compound, system, functional, remark, isotropic ¹³⁹La hyperfine coupling a [MHz], axial ¹³⁹La hyperfine coupling b (A∥ = a + 2b) [MHz]
hexagonal La₂O₃, "oxygen divacancy (Va(O)–Va(O)), charge +1, spin 1/2, on the O site with 6 La at a mean 2.73 Å and the O site with 4 La at a mean 2.39 Å, about Cs symmetry, nucleus: La with 6 O at 2.33 to 2.74 Å, 6.94 Å from the atom with the most spin", DFT-HSE06, "hardly checked against measurements for such a metal; the orbital term is left out, and may be large; the isotropic part lacks core polarization", 82.1, 14.6